Calculated properties

According to DFT (r2SCAN), a Ga atom (with a share of the trapped electrons; neighbours O at 1.92, 1.95 and 2.04 Å; nearest metal In at 2.70 Å; 4.02 Å from the defect) at interstitial H (charge -1; as a hydroxyl; nearest metals Ga at 2.3 Å, In at 2.3 Å, In at 2.6 Å, In at 2.9 Å and Ga at 2.9 Å) in amorphous In-Ga-Zn-O (In:Ga:Zn = 3:2:1) (remark: not checked against measurements; a learned potential made the glass; it may ionize in a larger cell; metals trap two of the electrons, and in HSE06 such forms are almost never as stable as charge +1; without the cell's charged background, about 0.2 eV higher per unit of positive charge; with the core hole its sign may differ) has an initial-state Ga 1s binding-energy shift (relative to its element's mean in the defect-free film) of 0.03 eV and an initial-state Ga 1s binding-energy shift (relative to the same atom without the defect) of -0.30 eV.
At the HSE06 on r2SCAN+rVV10 geometries level, a 6-layer stack of BN in Ab Bc Ab Bc Ca Bc stacking (sites lettered from the bottom, anions in capitals) (remark: not checked against measurements) shows a valence band maximum relative to the vacuum above (at K) of -6.504 eV, a share of the valence band maximum on layer 1 from the bottom of 98 %, a share of the valence band maximum on layer 2 from the bottom of 0.00 %, a share of the valence band maximum on layer 3 from the bottom of 2 %, a share of the valence band maximum on layer 4 from the bottom of 0.00 % and a share of the valence band maximum on layer 5 from the bottom of 0.00 %.